crystal  space group  theory  avg. NN distance at the V site (7 neighbors) [angstrom]
HfVO4  Pc  PBEsol  2.103
VO2  P2_1/c  PBEsol  1.974
VTi3Si4  Pm  PBE  2.575
ordered Hf0.5Ti0.5VSi2  Pm  r2SCAN  2.597
HfV3Si4  Pm  PBEsol  2.541
V3PtSi4  Pm  PBEsol  2.513